Calculated properties

compound, symmetry, system, method, result
indium monoselenide, #216, -, LDA, electronic density of states near the Fermi level (within about 0.2 eV) 0.591 states/eV per atom; average electron speed at the Fermi level 4.829 10⁵ m/s
ZrSnTe4, -, sheet, revPBE, electronic density of states near the Fermi level (within about 0.2 eV) 0.363 states/eV per atom
HfW2VN2, #99, -, LDA, electronic density of states near the Fermi level (within about 0.2 eV) 0.426 states/eV per atom
PdNiGe2, #11, -, PBEsol, electronic density of states near the Fermi level (within about 0.2 eV) 0.350 states/eV per atom
Sn3CSi, #160, -, vdW-DF-cx, electronic density of states near the Fermi level (within about 0.2 eV) 0.230 states/eV per atom
Ta3Al5, #47, under +3% shear between [010] and [001], PBEsol, electronic density of states near the Fermi level (within about 0.2 eV) 0.501 states/eV per atom; total energy per atom referenced to zero strain 4.272 meV/atom; shear stress 2.841 GPa
1T-palladium diselenide, -, at 3 GPa, PW91, electronic density of states near the Fermi level (within about 0.2 eV) 0.433 states/eV per atom
CoNiO4, -, "two-dimensional crystal, uniaxial strain εxx = -2%, x ∥ shortest lattice vector", PBEsol, electronic density of states near the Fermi level (within about 0.2 eV) 0.436 states/eV per atom; spin polarization P close to the Fermi level -95.02 %; maximum local spin moment 0.713 μ_B; total energy per atom referenced to zero strain 4.108 meV/atom; uniaxial membrane stress (negative in compression) -2.859 N/m